First-principles data

compound & system & functional & remark & result \\
\hline
monoclinic Ga₂O₃ & As on the Ga site (AsGa), charge +1, spin 1/2, on the Ga site with 4 O at a mean 1.84 Å, about Cs symmetry, nucleus: Ga with 4 O at 1.83 to 1.86 Å, 5.89 Å from the atom with the most spin & HSE06 & this charge is never the stable one; the isotropic part lacks core polarization & smallest-magnitude principal value of the ⁶⁹Ga hyperfine tensor 21.1 MHz; intermediate-magnitude principal value of the ⁶⁹Ga hyperfine tensor 21.2 MHz; largest-magnitude principal value of the ⁶⁹Ga hyperfine tensor 24.9 MHz \\
amorphous In-Ga oxide (In:Ga = 1:1) & In atom (bonded to 5 O at 2.04 to 2.36 Å), defect-free, quenched sample 6 & HSE06 on r²SCAN geometries & such values missed their lab check, which had only other elements; a learned potential made the glass; the sign means little, as η is near 1 & QCC C_Q for In-115 274 MHz \\